Computed values

LDA gives LiGa3 in Pm-3m ((111)-plane biaxial strain: -2.4%) an electronic DOS in a window of about ±0.2 eV centered on the Fermi energy of 0.316 states/eV per atom, an elastic strain energy of 5.180 meV per atom and an average in-plane stress (σ_xx + σ_yy)/2 (tensile > 0) of -2.635 GPa.
GGA-PBE predicts that V2TiNbSi4 in Pmmm (+2% biaxial strain in (010), no Poisson relaxation) has an electronic DOS in a window of about ±0.2 eV centered on the Fermi energy of 0.724 states/eV per atom.
LDA gives SbGaSe2Te in C2/m (+3% biaxial strain in the (100) plane) (remark: doubtful) an electronic DOS in a window of about ±0.2 eV centered on the Fermi energy of 0.276 states/eV per atom.
GGA-PBEsol gives PbAg2GeS4 in C2/m (with the lattice vectors of Na2PbGeS4) an electronic DOS in a window of about ±0.2 eV centered on the Fermi energy of 0.383 states/eV per atom.
rev-vdW-DF2 predicts that GeSiCSn in P3m1 has an electronic DOS in a window of about ±0.2 eV centered on the Fermi energy of 0.442 states/eV per atom and an average electron speed at the Fermi level of 7.353 10⁵ m/s.
GGA-PBE gives NiPtIr2Si4 in Pm an electronic DOS in a window of about ±0.2 eV centered on the Fermi energy of 0.198 states/eV per atom.
r²SCAN predicts that RhCu2Al3 in Fmm2 (at 10 GPa) has an electronic DOS in a window of about ±0.2 eV centered on the Fermi energy of 0.242 states/eV per atom.
GGA-PBEsol gives VFeBa2O6 in Pmm2 (-4.5% biaxial strain in (100), no Poisson relaxation) an electronic DOS in a window of about ±0.2 eV centered on the Fermi energy of 0.254 states/eV per atom, a spin polarization around the Fermi energy of -30.56 %, a highest spin moment of any atom of 2.519 μ_B and an average in-plane stress (σ_xx + σ_yy)/2 (tensile > 0) of -12.65 GPa.
GGA-PBEsol predicts that CaTiMn4Si4 in C2/m has an electronic DOS in a window of about ±0.2 eV centered on the Fermi energy of 0.566 states/eV per atom, a spin polarization around the Fermi energy of 23.76 % and a highest spin moment of any atom of 1.879 μ_B.
rSCAN gives W4Mo3 in Fmm2 (+2% uniaxial strain along [010]) an electronic DOS in a window of about ±0.2 eV centered on the Fermi energy of 0.472 states/eV per atom, an elastic strain energy of 7.543 meV per atom and a σ_uniaxial (tensile > 0) of 7.601 GPa.
AM05 predicts that TiNiCuCd in P4mm has an electronic DOS in a window of about ±0.2 eV centered on the Fermi energy of 0.487 states/eV per atom and an average electron speed at the Fermi level of 4.082 10⁵ m/s.
GGA-PBE predicts that a sheet of Nb3Cl8 (remark: doubtful: the average over energy may be far from the value at the Fermi level itself, and can even change the other way) has an electronic DOS in a window of about ±0.2 eV centered on the Fermi energy of 0.477 states/eV per atom.
GGA-PBEsol gives SnCuPd2 in Pmm2 an electronic DOS in a window of about ±0.2 eV centered on the Fermi energy of 0.406 states/eV per atom.
GGA-PBEsol predicts that KNaTa2S6 in P4/mmm (at 2 GPa) (remark: doubtful) has an electronic DOS in a window of about ±0.2 eV centered on the Fermi energy of 0.299 states/eV per atom.
LDA gives CaCdO2 in P4/mmm (remark: doubtful: the k-mesh, or the interpolation on it, may be too coarse) an electronic DOS in a window of about ±0.2 eV centered on the Fermi energy of 0.095 states/eV per atom.
WC predicts that NiAs-type chromium monotelluride in P63/mmc (under uniaxial strain of +2% in the [11-20] direction) has an electronic DOS in a window of about ±0.2 eV centered on the Fermi energy of 0.483 states/eV per atom, an average electron speed at the Fermi level of 3.777 10⁵ m/s, a spin polarization around the Fermi energy of 59.44 % and a highest spin moment of any atom of 3.744 μ_B. In experiments on unstrained CrTe (NiAs type, P63/mmc), the ordered moment is 2.45 μB (for Cr).
GGA-PBE predicts that NiPd2Co in P4/mmm ((110)-plane biaxial strain: -1.5%) has an electronic DOS in a window of about ±0.2 eV centered on the Fermi energy of 1.493 states/eV per atom, a spin polarization around the Fermi energy of -80.89 %, a highest spin moment of any atom of 1.951 μ_B, an elastic strain energy of 5.511 meV per atom and an average in-plane stress (σ_xx + σ_yy)/2 (tensile > 0) of -4.471 GPa.
GGA-PBE gives PdPtW6 in P4/mmm an electronic DOS in a window of about ±0.2 eV centered on the Fermi energy of 0.806 states/eV per atom.
TPSS predicts that ReSnSe4 in P-3m1 has an electronic DOS in a window of about ±0.2 eV centered on the Fermi energy of 0.438 states/eV per atom, a spin polarization around the Fermi energy of 57.10 % and a highest spin moment of any atom of 0.907 μ_B.
LDA predicts that GeCuPF in P4/mmm has an electronic DOS in a window of about ±0.2 eV centered on the Fermi energy of 0.159 states/eV per atom and an average electron speed at the Fermi level of 11.31 10⁵ m/s.
GGA-PBE predicts that Al2Ga2N2AsP in P2 (+1.5% biaxial strain in (001), no Poisson relaxation) (remark: doubtful) has an electronic DOS in a window of about ±0.2 eV centered on the Fermi energy of 0.102 states/eV per atom.
TPSS gives SnMgSTe in P4/mmm (at p = 2 GPa) an electronic DOS in a window of about ±0.2 eV centered on the Fermi energy of 0.087 states/eV per atom.
GGA-PBE gives Cu2La in P6/mmm (at p = 4.5 GPa) an electronic DOS in a window of about ±0.2 eV centered on the Fermi energy of 0.603 states/eV per atom and an average electron speed at the Fermi level of 5.340 10⁵ m/s.
GGA-PBE gives NbRuO4 in Cmmm an electronic DOS in a window of about ±0.2 eV centered on the Fermi energy of 0.673 states/eV per atom, a spin polarization around the Fermi energy of -20.13 % and a highest spin moment of any atom of 0.265 μ_B.